Calculated properties

Task: estimate the r²SCAN with half a core hole result for an O atom (neighbours Zn at 1.95 Å (which has 4 O), In at 2.08 Å (5 O), In at 2.13 Å (5 O)) in amorphous InGaZnO₄ with a low mass density of 5.24 g cm⁻³ (defect-free, melt-quenched sample 8, broadened by 1 eV, energy scale aligned to the experimental peak of ZnO) (remark: such values missed their lab check; a learned potential made the glass).
Answer: O K-edge absorption onset at a cross section of 0.25 Mb 531.35 eV, centroid energy of the O K-edge absorption spectrum between 528 and 548 eV 538.42 eV, O K-edge XANES peak energy (peak 1 of 3) 533.6 eV, O K-edge XAS peak position (peak 2 of 3) 536.1 eV and energy of the 3rd of 3 absorption maxima at the oxygen K edge 544.2 eV

Q: What does r²SCAN with half a core hole give for an O atom (neighbours In at 2.07 Å (which has 5 O), In at 2.07 Å (6 O), In at 2.26 Å (6 O), In at 2.48 Å (6 O); 2.74 Å from the defect) at an O vacancy (charge +2; the missing O was bonded to 1 In and 2 Zn; nearest metals In at 2.2 Å, Zn at 2.3 Å, Zn at 2.5 Å, In at 3.2 Å and In at 3.7 Å) in amorphous In-Zn oxide (In:Zn = 5:1) (1 eV broadening, energy scale calibrated to ZnO's measured peak) (remark: such values missed their lab check; a learned potential made the glass)?
A: The O K-edge absorption onset at a cross section of 0.25 Mb is 530.53 eV, the centroid energy of the O K-edge absorption spectrum between 528 and 548 eV is 538.39 eV, the O K-edge XANES peak energy (peak 1 of 3) is 533.8 eV, the O K-edge XAS peak position (peak 2 of 3) is 540.2 eV and the energy of the 3rd of 3 absorption maxima at the oxygen K edge is 546.3 eV.

Task: estimate the r²SCAN with half a core hole result for an O atom (neighbours Ga at 1.90 Å (which has 4 O), Ga at 1.97 Å (5 O), Zn at 2.01 Å (4 O), Zn at 2.12 Å (5 O)) in amorphous Ga-Zn-O with Ga:Zn = 1:1 (quenched structure 2 without defects, reorganized into a lower-energy form, spectrum broadened by 1 eV, energy scale aligned using the measured ZnO peak) (remark: such values missed their lab check; a learned potential made the glass).
Answer: O K-edge absorption onset at a cross section of 0.25 Mb 532.83 eV, centroid energy of the O K-edge absorption spectrum between 528 and 548 eV 539.06 eV, O K-edge XANES peak energy (peak 1 of 3) 535.2 eV, O K-edge XAS peak position (peak 2 of 3) 538.2 eV and energy of the 3rd of 3 absorption maxima at the oxygen K edge 544.3 eV